Task: estimate the DD-r²SCANH with spin-orbit coupling result for Ag2LiS3SbSe (P1).
Answer: excess of the least direct gap over the band gap by DD-r2SCANH 0.00 eV

Q: What does r²SCAN+rVV10 give for Bi4Ge2Pb5Te13 (P-1)?
A: The shear modulus is 22 GPa and the Young's modulus is 54 GPa.